With DFT-PBEsol, we obtain for In substituting for Si (site 4 of 4) in Ir2PtPdSi4 in Pm (12.5% In) an average DOS within approximately ±0.4 eV of the Fermi level of 0.185 states/eV per atom.
With r²SCAN+D3(BJ), we obtain for Hf at a substitutional site (14-fold site) in Ti in Cmmm, no. 65 (8.33% Hf doping, +3% biaxial strain in the (101̄0) plane) an average DOS within approximately ±0.4 eV of the Fermi level of 0.990 states/eV per atom.
With r²SCAN+D3(BJ)-ATM, we obtain for In₉MgLa₂ in P3̄m1, no. 164 an average DOS within approximately ±0.4 eV of the Fermi level of 0.471 states/eV per atom.
Calculations on P substituting for S (site 3 of 4) in NbMoS4 in Cm (1 in 24) with r²SCAN+D3(BJ) yield an average DOS within approximately ±0.4 eV of the Fermi level of 0.490 states/eV per atom.
With DFT (LDA), we obtain for an In-for-Ga substitution (site 3 of 3) in Ga₈CoY₂ in P4/mmm, no. 123 (6.25% In doping) an average DOS within approximately ±0.4 eV of the Fermi level of 0.325 states/eV per atom.
Calculations on a neutral vacant Ni site in NiRuGe₄ in R3̄m, no. 166 (24-atom simulation cell) with DFT (r2SCAN) yield an average DOS within approximately ±0.4 eV of the Fermi level of 0.494 states/eV per atom.
Calculations on a Pt-for-Ni substitution (site 2 of 3) in Al₄CuNi₃ in P4/mmm, no. 123 (sublattice concentration 1/12) with DFT-PBE yield an average DOS within approximately ±0.4 eV of the Fermi level of 0.321 states/eV per atom.
With DFT (r2SCAN), we obtain for a Fe-for-Ni substitution (site 2 of 3) in Sn₂Ag₃Ni₃ in P4̄m2, no. 115 (16.7% Fe doping) an average DOS within approximately ±0.4 eV of the Fermi level of 0.513 states/eV per atom, a spin polarisation in the vicinity of the Fermi level of -9.96 %, a total spin magnetic moment of the cell of 2.789 Bohr magnetons and a highest spin moment of any atom of 2.794 Bohr magnetons.
Calculations on Nb₂Ti₂HfC₂N₃ in Imm2, no. 44 with DFT-PBEsol yield an average DOS within approximately ±0.4 eV of the Fermi level of 0.380 states/eV per atom and an excess enthalpy over a mechanical mixture of Imm2 Ti₃Nb₂C₂N₃ and Imm2 Hf₃Nb₂C₂N₃ of 20.39 meV atom⁻¹.
With DFT (LDA), we obtain for Co₆NbTa in Fm3̄m, no. 225 an average DOS within approximately ±0.4 eV of the Fermi level of 1.095 states/eV per atom.
With r²SCAN+rVV10, we obtain for a Fe-for-Rh substitution (12-fold site) in Rh₃Si₂ in P3̄m1, no. 164 (sublattice concentration 1/18) an average DOS within approximately ±0.4 eV of the Fermi level of 0.238 states/eV per atom, a spin polarisation in the vicinity of the Fermi level of -6.77 %, a total spin magnetic moment of the cell of 1.762 Bohr magnetons and a highest spin moment of any atom of 1.964 Bohr magnetons.
With DFT-PBE, we obtain for a neutral vacant W site in ReWO₆ in P4/mmm, no. 123 (32-atom simulation cell) (remark: doubtful) an average DOS within approximately ±0.4 eV of the Fermi level of 0.366 states/eV per atom.
Calculations on YCuAsP in P4/nmm with DFT-PBEsol yield an average DOS within approximately ±0.4 eV of the Fermi level of 0.197 states/eV per atom.
Calculations on NiPdSi₂ in Pmn2₁, no. 31 with DFT (r2SCAN) yield an average DOS within approximately ±0.4 eV of the Fermi level of 0.281 states/eV per atom.
In experiments on MnB2 (P6/mmm), the ordered moment is 2.6 μB (for Mn, 77 K). With DFT-PBEsol, we obtain for MnB2 in P6/mmm an average DOS within approximately ±0.4 eV of the Fermi level of 0.270 states/eV per atom and a highest spin moment of any atom of 2.138 Bohr magnetons.
Calculations on neutral S on the Te site in V₂S₃Te in P3m1, no. 156 (24-atom simulation cell) with PBE+D3(BJ) yield an average DOS within approximately ±0.4 eV of the Fermi level of 0.557 states/eV per atom, a spin polarisation in the vicinity of the Fermi level of -25.04 %, a total spin magnetic moment of the cell of 6.479 Bohr magnetons and a highest spin moment of any atom of 0.798 Bohr magnetons.